According to DD-PBE0 on HSE06 geometries, a pair made of substitutional silicon on the aluminum site and substitutional hafnium on the aluminum site in sapphire (aluminum(III) oxide) (defect charge -1, electron spin 1/2, point symmetry ~C3) (remark: this charge is never the stable one) has a net spin on all the Al atoms of 0.04 electrons, a net spin on all the Hf atoms of 0.04 electrons, a net spin on all the O atoms of 0.43 electrons and a net spin on all the Si atoms of 0.49 electrons. According to r2SCAN on HSE06 geometries, a pair made of substitutional carbon on the nitrogen site and substitutional carbon on the nitrogen site in wurtzite aluminium nitride (q = -1, S = 1/2, approximate Cs symmetry) has a net spin on all the Al atoms of 0.14 electrons, a net spin on all the C atoms of 0.73 electrons and a net spin on all the N atoms of 0.12 electrons.